DFT results

Within HISS, MgCd₂Sn₂Te₅ (I-4m2, #119) is found to have a calculated lowest direct bandgap of 1.238 eV and a direction-averaged hole mass mh (harmonic mean) of 0.538 m0. Ti₄C₂GeZn (P-6m2, #187) was studied in SevenNet-l3i5 (machine-learned potential), where its lowest zone-center optical phonon frequency (negative if imaginary) equals 76.93 cm⁻¹. perovskite KZnF3 (Pm-3m) was studied in HLE17, where its calculated energy band gap equals 6.27 eV. Within GFN1-xTB (tight binding), 2H-SiC (P6₃mc, #186) (sheared by +1.2% between the [11-20] and [1-100] axes) is found to have a calculated energy band gap of 2.66 eV. Experimentally, unstrained SiC (2H, P63mc) has a band gap of 3.2 eV. LuAgO (P4/nmm, #129) was studied in r2SCAN meta-GGA, where its lowest zone-center optical phonon frequency (negative if imaginary) equals 40.09 cm⁻¹. Within r²SCAN+rVV10, CuAsS (Pmn2₁, #31) (lattice fixed to that of NiAsS) is found to have a density of states within about 0.2 eV of the Fermi energy of 0.363 states/eV per atom. CuZrSe₂ (P-3m1, #164) was studied in DFT (PBEsol), where its density of states within about 0.2 eV of the Fermi energy equals 0.428 states/eV per atom, its average electron speed at the Fermi level equals 5.202 10⁵ m/s, its direction-averaged Drude plasma frequency equals 4.289 eV, its basal-plane Drude plasma energy ħω_p equals 5.056 eV, its c-axis Drude plasma frequency equals 2.016 eV and its direction-averaged ρλ equals 15.24 10⁻¹⁶ Ω m². Within DFT (PBEsol), AuCrO₂ (R-3m, #166) (remark: not the ground state) is found to have a lowest zone-center optical phonon frequency (negative if imaginary) of 112.7 cm⁻¹.